DFT results

Ba6NiPt2 (C2/m)
functional: r²SCAN+rVV10
average interband ε₂ between 800 and 2500 nm: 19

AgCMnY2 (P4/mmm)
functional: r2SCAN
average interband ε₂ between 800 and 2500 nm: 23

Co3Pt (I4/mmm)
functional: r2SCAN
average interband ε₂ between 800 and 2500 nm: 45

GaPd9Sb2 (P4/mmm)
functional: r2SCAN
average interband ε₂ between 800 and 2500 nm: 39